Calculated properties

According to harmonic transition-state theory on r2SCAN+rVV10//rev-vdW-DF2, the reaction Ru(EtCp)2* → Ru(cyclo[C(CH2CH3)CCHCHCH])(EtCp)* + H* on Ru(10-15) precovered with 5.9 NH per nm² (1.69 nm² cell) (remark: the same calculation in rev-vdW-DF2 missed its lab check on clean surfaces' barriers; the layer rearranges into a higher form than its reference, and a lower one may exist; the search may have missed a lower arrangement of the layer; the barrier may be too low, as DFT didn't follow the whole path; may be too fast, as any rise to the separated fragments isn't counted) has a log10 of the reaction probability per collision from the gas (300 °C, if the layer doesn't block it) of 0.0.
At the harmonic transition-state theory on r2SCAN+rVV10//rev-vdW-DF2 level, the elementary step HCOOH* → HCOO* + H* on I-covered Mo(110) with 5.3 preadsorbed I atoms per nm² (lateral cell area: 1.12 nm²) (remark: the same calculation in rev-vdW-DF2 missed its lab check on clean surfaces' barriers; the layer rearranges into a higher form than its reference, and a lower one may exist; any barrier to entering the layer is left out) shows a log10 of the reaction probability per collision from the gas (300 °C, if the layer doesn't block it) of 0.0.